DFT (r2SCAN) predicts that rhombohedral Cr₄LaSe₈ (space group R-3m) has a DOS within ~0.4 eV of EF of 0.299 states/eV per atom, a spin polarisation in the vicinity of the Fermi level of 78.02 % and a largest on-site spin moment of 3.071 μB. hybrid DFT (HSE06) gives tetragonal Hf₄N₅Nb (space group I4/m) a DOS within ~0.4 eV of EF of 0.208 states/eV per atom. hybrid DFT (HSE06) predicts that iron on the cobalt site (Fe_Co) (6-fold site) in hexagonal Al₅Co₂ (space group P6₃/mmc) (1 in 8) has a ΔE_sub of 1.73 eV. DFT (r2SCAN) gives the rhombohedral Al₄NiRh₂(0001) surface (space group R-3m) (6.7 Å film) an average nearest-neighbour interatomic distance of 2.455 angstrom, a film thickness t from the outermost nuclear positions of 4.899 angstrom and a shortest interatomic distance d_min of 2.449 angstrom. DFT-PBEsol gives the monoclinic Ag₂Al(010) surface (space group Cm) (4.4 Å film) a work function of 4.43 eV. PET-OMat-S (machine-learned potential) predicts that zinc on the carbon site (Zn_C) (2-fold site) in orthorhombic dimagnesium tricarbide (space group Pnnm) (1 in 24) has a ΔE_sub of 4.32 eV. DFT (r2SCAN) gives tellurium on the selenium site (Te_Se) (next to 1 Ge and 1 Si) in tetragonal Ge₂Se₈SiSn (space group P-4) (1 in 16) a unit-cell parameter a of 6.026 angstrom, a cell length c of 9.739 angstrom, a doped-site bond distance d_avg, averaged over the 2 nearest neighbours of 2.541 angstrom and a relative variation of the volume per atom of 2.050 %. WC gives hexagonal Al₃AuRh₂Zr₃ (space group P-62m) (remark: doubtful: it includes the strain energy of another functional's geometry) a heat of formation of -0.79 eV atom⁻¹. r²SCAN+rVV10 gives a neutral tellurium vacancy defect (Vac_Te) (site 4 of 4) in monoclinic Cu₃Ga₃Se₂Te₄ (space group Cc) (24-atom cell, from the pure elements) an E_form of 2.49 eV. SCAN+rVV10 gives tetragonal As₂BaSc₂ (space group I4/mmm) a DOS within ~0.2 eV of EF of 0.943 states/eV per atom. DFT (r2SCAN) gives zinc on the indium site (Zn_In) in cubic InNNi₃ (space group Pm-3m) (1 in 8) a DOS within ~0.4 eV of EF of 0.442 states/eV per atom. DFT-PBEsol predicts that the tetragonal FePd₄(110) surface (space group I4/m) (8.6 Å film) has a DOS within ~0.2 eV of EF of 0.924 states/eV per atom, a spin polarisation in the vicinity of the Fermi level of -48.58 % and a largest on-site spin moment of 3.279 μB.